Calculated properties

When polar orthorhombic (Pca21) ZrO2 with Zn on 6.25% of the cation sites and compensating vacancies on 3.12% of the O sites (stress-free, one quasi-random Zr30Zn2O62 cell) is calculated with HSE06 on r2SCAN+rVV10 geometries (remark: not checked against measurements), the calculated band gap (counting any defect levels) is 5.13 eV.
When one He atom in amorphous Si2N2O is calculated with rev-vdW-DF2 on r2SCAN+rVV10 geometries (remark: not checked against measurements; a learned potential made the glass), the barrier to permeation (highest point of the easiest path through the glass, relative to the free gas, median over 5 cells) is 0.99 eV and the barrier to diffusion (highest point of the easiest path through the glass, relative to the lowest site, median over 5 cells) is 0.89 eV.
When TiN(111) with 1 ML O on the next N sites, H on 1/3 of the O, and adsorbed W(CO)6 (molecularly adsorbed at 1.08 per nm²) is calculated with r2SCAN+rVV10 (remark: not checked against measurements; an idealized termination), the adsorption energy (negative if bound) is -0.53 eV.
We ran ωB97M-V//ωB97X-D3(BJ) on the gas-phase dissociation GaMe2(NHMe)⁺ → GaMe(NHMe)⁺ + CH3 (remark: not checked against measurements) and found that its dissociation energy at 0 K is 1.55 eV.
We ran scalar-relativistic PBE0 on a free pair of neutral silver and lead atoms (lowest state found, head-on (180° c.m. scattering), c.m. energies) (remark: not checked against measurements) and found that its distance of closest approach (at 300 eV) is 1.020 Å, its distance of closest approach (at 1000 eV) is 0.764 Å and its distance of closest approach (at 3000 eV) is 0.561 Å.
When the decomposition of HCOOH* to COOH* + H* on the (0001) surface of ruthenium precovered with ethylbenzene at 1.3 molecules per square nanometer (1.59 nm² cell, PhEt: ethylbenzene) is calculated with harmonic transition-state theory on RPBE//rev-vdW-DF2 (remark: any barrier to entering the layer is left out), the log10 of the reaction probability per collision from the gas (300 °C, if the layer doesn't block it) is -10.9.
We ran r2SCAN+rVV10 on wurtzite AlN co-doped with Li (12.5% of cation sites) and P (12.5% of cation sites) (fully relaxed, single Al36Li6P6N48 SQS) (remark: this method missed its lab check) and found that its electromechanical coupling kt² is 8.4 %.
We ran r2SCAN on r2SCAN+rVV10 geometries on a surface O atom (bonded to Si, and to Mo of the adsorbate; 0.1 Å above the adsorbate-free surface's top heavy atom) beside the adsorbed product of the step O-MoOCl3* + H2O → O-MoOCl2(OH)* + HCl (earlier: MoOCl4 binds at O-H and loses Cl as HCl) on SiO2(101) (α-cristobalite, single SiOH: 4.9 nm⁻²) (coverage = 0.61/nm2) (remark: the product may have lower forms) and found that its Bader charge of O (ground state) is -1.32 e and its Bader charge of O (with the core hole, counting its charge) is -0.81 e.